Computed values

Calculations on the 15 O atoms (those within 4 Å of the defect) at an O vacancy holding one H (charge +1; as H on metal; the missing O was bonded to 1 In and 2 Zn; nearest metals Zn at 1.9 Å, In at 1.9 Å, Zn at 1.9 Å, Ga at 3.5 Å and Ga at 3.7 Å) in amorphous phase of In-Ga-Zn-O with 1:2:1 cation stoichiometry with r2SCAN (remark: not checked against measurements; a learned potential made the glass; includes a lasting rearrangement of the glass; without the cell's charged background, about 0.2 eV higher per unit of positive charge) yield a mean initial-state O 1s binding-energy shift (relative to the same atoms without the defect) of 0.10 eV. With PBEsol, we obtain for the band of the skeletal bend at CH bonded to two C and Ru (mixed with the skeletal bend at Ru bonded to five C and three Ru; bend of CH bonded to two C and Ru; the highest in wavenumber of 3 such; 2 modes per cell) at the reacting site after the step RuCp2 → Ru(C5H5)* + C5H5* on bare Ru(0001) (1.0 nm² cell) (remark: such values missed their lab check in r2SCAN+rVV10; the product may have lower forms) a harmonic wavenumber (intensity-weighted mean) of 799 cm-1. With r²SCAN molecular dynamics, we obtain for one impact of a neutral 50 eV Ar atom on α-cristobalite SiO2(101) with 4.9 single silanols per nm², after adding 2.5 HF per nm² (incident along the normal, on a line that passes 1.30 Å from O 1.1 Å below the top and 0.26 Å from Si 2.1 Å below the top, slab at 0 K, depths below the host's highest atom, negative above it) (remark: one trajectory, not a mean) a distance from the projectile to its nearest atom (at 26.2 fs) of 1.67 Å, a distance from the projectile to its nearest atom (at 32.1 fs) of 1.42 Å, a distance from the projectile to its nearest atom (at 50.3 fs) of 2.25 Å, a distance from the projectile to its nearest atom (at 128.3 fs) of 3.03 Å, a distance from the projectile to its nearest atom (at 208.8 fs) of 3.15 Å and a distance from the projectile to its nearest atom (at 262.2 fs) of 3.49 Å. Calculations on Zn and Zr co-doped wurtzite GaN (8.33% and 8.33% of cation sites, respectively) ((0001) film, in-plane biaxial strain +2%, a single quasi-random Ga40Zn4Zr4N48 configuration) with r²SCAN+rVV10 yield an effective coordination number of Ga of 4.0, a mean bond length of Ga of 1.967 Å, an effective coordination number of Zn of 4.0, a mean bond length of Zn of 2.059 Å, an effective coordination number of Zr of 4.0 and a mean bond length of Zr of 2.076 Å.